Calculations on SrLaZnTaO₆ in #216 with r2SCAN meta-GGA yield a density of 7.40 g/cm³, an energy above competing phases of 76 meV/atom and a cohesive energy of 6.25 eV/atom.

Calculations on Li2ZnO2 in P-4m2 with r2SCAN meta-GGA yield a shear modulus of 68 GPa and a Young's modulus of 169 GPa.

Calculations on CaEu₃Se₄ in #65 with PBEsol with Hubbard-I f levels yield a calculated gap in the Hubbard-I limit, where it is zero or a 4f level sets it of 1.6 eV.

With DFT (PBE), we obtain for L21 Ni₂TaAl a formation energy of -0.46 eV per atom.

With r2SCAN+U, we obtain for LaCr3O6 in R-3 a calculated least direct gap of 2.70 eV.

With r2SCAN+rVV10, we obtain for Cs2PdI6 in I4/mmm (no spin) a formation energy of -0.93 eV per atom.

With r2SCAN meta-GGA, we obtain for GdNbN₂ in #166 a magnetic moment of 1.68 μB per atom.

Calculations on CsCl-type NdHg with r2SCAN meta-GGA yield a formation energy of -0.57 eV per atom.

Calculations on BiCr₂O₆ in #162 with r2SCAN+U yield a formation energy of -1.74 eV per atom.

Calculations on Sr₃Fe₂O₇ in #139 with r2SCAN meta-GGA yield a density of 5.49 g/cm³, an energy above competing phases of 0 meV/atom, a cohesive energy of 5.31 eV/atom and a states at Fermi level of 0.12 per eV per atom.

With HSE06 hybrid DFT, we obtain for RbMgAs in #187 a calculated band gap of 1.15 eV.

With r2SCAN+rVV10, we obtain for Rb₂KAlP₂ in #72 a density of 2.79 g/cm³, an energy above competing phases of -13 meV/atom and a cohesive energy of 2.87 eV/atom.

With r2SCAN meta-GGA, we obtain for RbK2O(NO2) in I4cm a formation energy of -1.05 eV per atom.

With DFT (PBE), we obtain for BaIr2P2 in I4/mmm a density of 9.60 g/cm³, an energy above competing phases of -65 meV/atom, a cohesive energy of 5.57 eV/atom and a states at Fermi level of 0.53 per eV per atom.

With r2SCAN meta-GGA, we obtain for ThMn₃CoB in #191 a density of 8.85 g/cm³, a cohesive energy of 4.59 eV/atom and a states at Fermi level of 0.69 per eV per atom.

With r2SCAN meta-GGA, we obtain for LiMn2Ir4Si2 in I4/mmm a magnetic moment of 0.00 μB per atom.

With r2SCAN meta-GGA, we obtain for NaLaRu₂O₆ in #155 a formation energy of -1.93 eV per atom.

With HSE06 hybrid DFT, we obtain for TiFeCoGa in #216 a calculated least direct gap of 1.04 eV.

With r2SCAN meta-GGA, we obtain for Ni₂PdF₆ in #136 a shear modulus of 30 GPa and a Young's modulus of 84 GPa.

With r2SCAN meta-GGA, we obtain for NaCaVO₄ in #63 a shear modulus of 38 GPa and a Young's modulus of 97 GPa.

Calculations on LiVMoF₆ in #146 with r2SCAN+U yield a density of 3.93 g/cm³ and an energy above competing phases of 41 meV/atom.

Calculations on TlSe-type In₀.₅Ga₀.₅Te in #140 with r2SCAN meta-GGA yield a density of 5.90 g/cm³, an energy above competing phases of 103 meV/atom, a cohesive energy of 2.80 eV/atom and a states at Fermi level of 0.00 per eV per atom.

Calculations on (SeOCl₂)(PO₂Cl₃) in #1 with r2SCAN+rVV10 yield a volume of 22.3 Å³ per atom.

With r2SCAN meta-GGA, we obtain for Cs₂RbHgF₅ in #65 a density of 5.12 g/cm³, an energy above competing phases of 27 meV/atom and a cohesive energy of 3.26 eV/atom.